Simulation summary

CsCl-type lithium auride (Pm-3m), elements: metals / r²SCAN / lowest antisite pair formation energy 1.03 eV
(321) Y3Sb5O12 surface (I-43m) / r²SCAN (remark: may be polar) / E_surf 0.92 J m⁻²
Li2GaAlTe4 (I-4) / HSE06+D3 / calculated bandgap 2.40 eV
BiZr7W16O64 (R3) / r²SCAN / atomic volume 17.8 Å3/atom
Ni17Cd6Sn3 (P-3) / r²SCAN / density 9.39 g/cm3 / decomposition energy (negative if stable) 109 meV/atom / cohesive energy 3.63 eV atom⁻¹ / total DOS at the Fermi energy 0.74 per eV per atom
Al3GeP2 (I-4m2), (102) surface / GGA-PBEsol / E_surf 0.90 J m⁻²
Co2Cr3O12 (Pbcn) / HSE / calculated E_g^dir 3.04 eV
LaNiIr (Imma) / r²SCAN / heat of formation -0.57 eV atom⁻¹
(001) CuGaGeTe4 surface (I-4), slab: large / the study of adsorption in HSE06 (starting from r2SCAN+rVV10's structures) / energy of adsorption of CO from the Heyd–Scuseria–Ernzerhof (HSE06) functional -0.01 eV
LS2 (Li2Si2O5) (Ccc2) / r²SCAN / net magnetic moment μ 0.00 Bohr magnetons per atom
(001) RhPdAuIn2 surface (Amm2) / RPBE / RPBE ΔE_ads(*H) -0.15 eV
GeAs (C2/m) / r²SCAN / heat of formation -0.06 eV atom⁻¹
CaBe2Ge2-type HoIr2Si2 / r²SCAN / heat of formation -1.15 eV atom⁻¹
Na2CuV2O8 (P21) / r2SCAN+U / density 3.29 g/cm3 / decomposition energy (negative if stable) 151 meV/atom
NiFeCrSnO6 (R3) / r2SCANh / maximum atomic magnetic moment μ_max 3.96 μB / saturation magnetic polarisation J_s 0.00 T / E(lowest non-FM order) − E(FM) -44 meV per magnetic atom
HfIrAs (Pnma), (210) surface / r²SCAN / E_vac − E_F 4.29 eV